Simulation summary

| Crystal | Case | Theory | Remark | Rh 3d5/2 BE (vs. EF, one-point calibration to experiment) [eV] | Rh 3d5/2 chemical shift referenced to the substrate's own Rh 3d5/2 line [eV] |
|---|---|---|---|---|---|
| bare Rh(111) | surface Rh atom (bonded to 9 Rh, and to C of the adsorbate; 0.1 Å above the adsorbate-free surface's top heavy atom) beside intact adsorbed CF3, coverage 1.01 per nm² | PBEsol ΔSCF on r²SCAN+rVV10 geometries | its lab check passed, but had no case like this | 307.18 | -0.04 |